Calculated properties

Within r2SCAN, Pd₆PtZn₂ (P4₂/mnm) is found to have a modulus of rigidity of 51 GPa and an E of 139 GPa.
Within r²SCAN+U, V₂SiO₄ (Fd-3m) is found to have a modulus of rigidity of 109 GPa and an E of 278 GPa.
TiReB (Cmcm) was studied in r²SCAN+rVV10, where its modulus of rigidity equals 202 GPa and its E equals 492 GPa.
Within r²SCAN+rVV10, MnIn31Te16S32 (Cm) is found to have a modulus of rigidity of 13 GPa and an E of 32 GPa.
Hf₄Bi₃Te (Pmmn) was studied in r²SCAN+D4, where its modulus of rigidity equals 24 GPa and its E equals 61 GPa.
Within r2SCAN, Rh₅Pt₄ (I4/mmm) is found to have a modulus of rigidity of 122 GPa and an E of 319 GPa.
Within r2SCAN, β-NaVO3 (Pnma) is found to have a modulus of rigidity of 23 GPa and an E of 57 GPa.
Hf2Pb (P63/mmc) was studied in r2SCAN, where its modulus of rigidity equals 51 GPa and its E equals 132 GPa.
palmierite-type Ba₃Nb₂O₈ was studied in r2SCAN, where its modulus of rigidity equals 28 GPa and its E equals 73 GPa.
Within r2SCAN, CsHgBrCl₂ (P4/mmm) is found to have a modulus of rigidity of 12 GPa and an E of 32 GPa.
Within r²SCAN+rVV10, K₂LiAlP₂ (Ibam) is found to have a modulus of rigidity of 21 GPa and an E of 53 GPa.
Cd2Sn2Sb3P (C2) was studied in r²SCAN+rVV10, where its modulus of rigidity equals 22 GPa and its E equals 58 GPa.